At the transition-state theory on RPBE//r²SCAN+rVV10 level, the etch step H2O2(g) → H2O (near the surface, with no covalent bond to it) + O (on its neighbour Si and a further Si), with the surface's Si-Si parted (the first reaction of H2O2 near the Si-Si back bond of (*Si)2(*SiH)SiH) on dimer-reconstructed Si(100)-(2×1) surface with each dimer atom capped by one H (surface area of 1.18 nm² per cell) (remark: r2SCAN+rVV10 missed its lab check on barriers; another bond may react more easily) shows a log10 of the rate per empty site in s⁻¹ for gas-phase reactant at 1 Torr crossing the barrier at 25 °C of -14.2, a log10 of the rate per empty site in s⁻¹ for gas-phase reactant at 1 Torr crossing the barrier at 250 °C of -7.2 and a log10 of the rate per empty site in s⁻¹ for gas-phase reactant at 1 Torr crossing the barrier at 600 °C of -3.3.
At the transition-state theory on r²SCAN+rVV10 level, the etch step (*O)3Si(SH) + HCl(g) → (*O)2SiCl(SH) + *OH (HCl breaking the Si-O back bond) on α-cristobalite SiO2(101) with 4.9 single silanols per nm² (1.63 nm² cell) (remark: this method missed its lab check on barriers) shows a log10 reaction rate (s⁻¹ per free site, from gas, 1 Torr, 25 °C) of -21.9, a log10 reaction rate (s⁻¹ per free site, from gas, 1 Torr, 250 °C) of -11.5, a log10 reaction rate (s⁻¹ per free site, from gas, 1 Torr, 600 °C) of -5.9, a log₁₀ of the surface reaction rate constant k (s⁻¹) from the adsorbed state at 25 °C of -17.9, a log₁₀ of the surface reaction rate constant k (s⁻¹) from the adsorbed state at 250 °C of -4.8 and a log₁₀ of the surface reaction rate constant k (s⁻¹) from the adsorbed state at 600 °C of 2.1.